[HSE06] SrSn₂Te₃ (Immm): average volume per atom = 34 Å³ per atom
[HISS] ZrFeSb (101̄0) surface (P6₃mc), 11.2 Å thick (remark: doubtful: it includes the strain energy of another functional's geometry): surface energy = 1.1 J/m2
[r2SCAN] NiSbO2 (C2221): average DOS within approximately ±0.4 eV of the Fermi level = 0.127 states/eV per atom, near-EF spin polarization = -65.68 %, maximum spin magnetic moment on a single atom = 1.050 Bohr magnetons
[r2SCAN+D3(BJ)] Mg₃CdZn₂S₆ (R3m), P substitutional on S (site 5 of 6), 1 in every 18 substituted (remark: doubtful: the moment doesn't fit the electron count, so bands are partly filled on this k-mesh): total spin magnetic moment of the cell = 0.750 Bohr magnetons, maximum spin magnetic moment on a single atom = 0.243 Bohr magnetons
[BEEF-vdW] TiNb₂Cu (1 1 0) surface (P4mm), 6.9 Å thick: work function φ = 4.5 eV
[r2SCAN] AgCu₄AuSn₂ (Amm2): average DOS within approximately ±0.4 eV of the Fermi level = 0.253 states/eV per atom
[HSEsol] Mg3SSe2 (Immm), (100) surface, 3.8 Å film: calculated bandgap = 3.0 eV
[LDA] Cd₅Hg₃Se₂Te₆ (Pmm2), Sb substitutional on Te (site 2 of 4), 1 in every 12 substituted: calculated ε(lowest unoccupied) − ε(highest occupied) = 0.000 eV
[PBEsol] Ba₂AuO₂I (R3̄m): lowest zone-center optical phonon frequency (negative if imaginary) = 41.13 cm^-1
[HSE06] ordered Mg₀.₅Cd₀.₅S (0 1 0) surface (Pmmn), 15.9 Å thick: calculated minimum vertical band gap = 2.413 eV
[HSE06] NbRuNiAl (1 0 0) surface (I4̄m2), 6.0 Å thick: calculated bandgap = 0.0 eV
[LDA] Ca₃Pd₄Al₄ (I4̄2m), Pt substitutional on Pd, 1 in every 12 substituted (remark: doubtful: it includes the strain energy of another functional's geometry): substitution energy = -0.6 eV
[HSE06] Hf₂N (dihafnium nitride) (Pnnm), (0 1 0)-oriented surface, 13.6 Å thick (remark: doubtful: it includes the strain energy of another functional's geometry): surface energy = 2.7 J/m2
[r2SCAN+D3(BJ)] ReSeTe, neutral Se vacancy (site 1 of 2) in a sheet, 36-atom cell: electron affinity = 4.3 eV
[PBEsol] Co₄Pt₄Ni (I4/mmm): net spin moment = 1.0 μB/atom
[PBEsol] MoPt9Cu2 (P4/mmm), neutral Mo vacancy, 48-atom cell, from the pure elements: formation energy = 1.6 eV
[PET-OMat-S (machine-learned potential)] La₂NiTiO₆ (112̄0) surface (R3̄), 11.1 Å thick (remark: not the ground state): surface energy = 0.9 J/m2
[PBEsol] RbSrCl₃ (Pnma): average volume per atom = 33 Å³ per atom
[r2SCANh] Al2Si2O7 (P21/c): calculated maximum bandgap in the neighbourhood of the Fermi energy = 6.892 eV, calculated ε(lowest unoccupied) − ε(highest occupied) = 6.892 eV
[PBEsol] Sc3IrO (Cmcm): average DOS within approximately ±0.4 eV of the Fermi level = 0.764 states/eV per atom
[EAM (force field)] Ti₄TaFe₅ (P4/mmm): lowest zone-center optical phonon frequency (negative if imaginary) = 67.63 cm^-1
[PBEsol] RbKBi₂O₄ (C2): average volume per atom = 20 Å³ per atom
[HSE06] Ca₂RhIn₃ (P6₃/mmc), neutral Ca vacancy, periodic cell with 36 atoms: average DOS within approximately ±0.4 eV of the Fermi level = 0.449 states/eV per atom
[optB86b-vdW] beta-tungsten, Na on a lattice site (14-fold site), 1 in every 32 substituted: average DOS within approximately ±0.4 eV of the Fermi level = 0.484 states/eV per atom